{"compound": "Co", "space_group": "Fm-3m", "system": "C trapped at a vacancy, ferromagnetic, C next to 5 Co, including the vacancy's formation, C taken from diamond", "method": "RPBE", "remark": "not checked against measurements", "E_sol (no ZPE) [eV]": 2.08}
{"compound": "β-Si3N4(0001) terminated with 6.0 NH2 and 6.0 NH groups per nm²", "system": "reaction N-H* + Ti(OiPr)4 → N-Ti(OiPr)3* + iPrOH (first ligand exchange), 1.50 nm² cell", "method": "transition-state theory on HSE06-D3(BJ)//r2SCAN+rVV10", "remark": "r2SCAN+rVV10 missed its lab check on barriers; the products lie above the transition state", "common logarithm of the rate constant in s⁻¹ for the adsorbed reactant to cross the barrier at 100 °C": 3.7, "common logarithm of the rate constant in s⁻¹ for the adsorbed reactant to cross the barrier at 200 °C": 5.5, "common logarithm of the rate constant in s⁻¹ for the adsorbed reactant to cross the barrier at 300 °C": 6.8, "common logarithm of the rate constant in s⁻¹ for the adsorbed reactant to cross the barrier at 400 °C": 7.6}